Formula, Space group, Case, Theory, Result
ordered SnSe0.5S0.5, "C2/m, No. 12", -, DFT-PBEsol, lowest ω_opt(Γ) (< 0 if imaginary) 12.49 cm^-1
ordered Hf0.5Zr0.5TiAs, "I4mm, No. 107", -, DFT-r2SCAN, lowest ω_opt(Γ) (< 0 if imaginary) 103.2 cm^-1
TaNi, "P4/nmm, No. 129", -, DFT-PBEsol, lowest ω_opt(Γ) (< 0 if imaginary) 140.8 cm^-1
In4SSe5, C2/m, -, PET-MAD-S 1.6 (machine-learned potential), lowest ω_opt(Γ) (< 0 if imaginary) -34.19 cm^-1
FePd3, I4/mmm, -, DFT-r2SCAN, lowest ω_opt(Γ) (< 0 if imaginary) 137.4 cm^-1
1T-TiTe2, P-3m1, +3% shear strain between [1-100] and [11-20], HSE06+D3(BJ), lowest ω_opt(Γ) (< 0 if imaginary) 112.3 cm^-1
In3Al2N3P2, R3m, -, DFT-r2SCAN, lowest ω_opt(Γ) (< 0 if imaginary) 37.71 cm^-1
HfSi2, "P6_222, No. 180", -, HISS, lowest ω_opt(Γ) (< 0 if imaginary) 107.4 cm^-1
ordered MgS0.8Te0.2, "I-4m2, No. 119", -, DFT-HSE06, lowest ω_opt(Γ) (< 0 if imaginary) 53.67 cm^-1
TiNBr, "R-3m, No. 166", uniaxial strain ε = -3% along [11-20], rVV10, lowest ω_opt(Γ) (< 0 if imaginary) 75.02 cm^-1
HfNb4, "C2/m, No. 12", -, DFT-r2SCAN, lowest ω_opt(Γ) (< 0 if imaginary) 52.11 cm^-1
ordered BaZr0.5Ti0.5N2, "P4mm, No. 99", -1.2% equibiaxial strain in (001), DFT-r2SCAN, lowest ω_opt(Γ) (< 0 if imaginary) 79.01 cm^-1
In6SbAs5, "Cm, No. 8", -, PET-MAD-S 1.6 (machine-learned potential), lowest ω_opt(Γ) (< 0 if imaginary) 37.49 cm^-1
N, "P6_3/mmc, No. 194", external pressure of 1.5 GPa, rVV10, lowest ω_opt(Γ) (< 0 if imaginary) -76.73 cm^-1
VS2IBr, P-1, on the lattice of NbS2IBr, r2SCAN+D3(BJ), lowest ω_opt(Γ) (< 0 if imaginary) 58.41 cm^-1
Ag2ZnSiS2Se2, "Fmm2, No. 42", at the lattice parameters of Ag2CdSiS2Se2, PET-OMAD-S (machine-learned potential), lowest ω_opt(Γ) (< 0 if imaginary) 43.20 cm^-1
V5Ag, "Cmmm, No. 65", -, DFT-r2SCAN, lowest ω_opt(Γ) (< 0 if imaginary) 118.1 cm^-1
TiTaNbIr, "F-43m, No. 216", -1.5% equibiaxial strain in (001), DFT-r2SCAN, lowest ω_opt(Γ) (< 0 if imaginary) 156.3 cm^-1
C3GeSi10, "R3m, No. 160", -, MACE-MPA-0 (machine-learned potential), lowest ω_opt(Γ) (< 0 if imaginary) 50.77 cm^-1
VMo3Cu4Al4, "I4mm, No. 107", external pressure of 16 GPa, DFT-r2SCAN, lowest ω_opt(Γ) (< 0 if imaginary) 13.45 cm^-1
NaLi2AcP2, "P-3m1, No. 164", -, r2SCAN+D3(BJ), lowest ω_opt(Γ) (< 0 if imaginary) 102.8 cm^-1; average electronic part of the relative permittivity 8.391; zero-frequency electronic refractive index (directional average) 2.897
Hg8S3SeTe4, P3m1, -, Stillinger-Weber (force field), lowest ω_opt(Γ) (< 0 if imaginary) 15.80 cm^-1
Ge3S4Te2, "P3m1, No. 156", at the lattice parameters of Sn3S4Te2, rVV10, lowest ω_opt(Γ) (< 0 if imaginary) -37.94 cm^-1
Cs2AuI, "R3m, No. 160", -, DFT-PBEsol, lowest ω_opt(Γ) (< 0 if imaginary) 38.51 cm^-1
TiGe2, "I4/mmm, No. 139", at the lattice parameters of MoGe2, PET-OMat-S (machine-learned potential), lowest ω_opt(Γ) (< 0 if imaginary) 137.5 cm^-1
Ti4Ru, "I4/m, No. 87", -, DFT-r2SCAN, lowest ω_opt(Γ) (< 0 if imaginary) 110.7 cm^-1
HfOsCoGa, "F-43m, No. 216", -, DFT-PBEsol, lowest ω_opt(Γ) (< 0 if imaginary) 183.0 cm^-1
orthorhombic NiGe, -, -2% equibiaxial strain in (001), DFT-PBEsol, lowest ω_opt(Γ) (< 0 if imaginary) 105.2 cm^-1
D022 VNi3, -, -, MACE-MPA-0 (machine-learned potential), lowest ω_opt(Γ) (< 0 if imaginary) 179.3 cm^-1
In6P2AsSb3, "P3m1, No. 156", -, DFT-PBEsol, lowest ω_opt(Γ) (< 0 if imaginary) 23.60 cm^-1
beta-InCl, -, -, DFT-PBEsol, lowest ω_opt(Γ) (< 0 if imaginary) 24.33 cm^-1
KPdO6Br, "P312, No. 149", -, DFT-PBEsol, lowest ω_opt(Γ) (< 0 if imaginary) 102.9 cm^-1; average electronic part of the relative permittivity 5.167; zero-frequency electronic refractive index (directional average) 2.273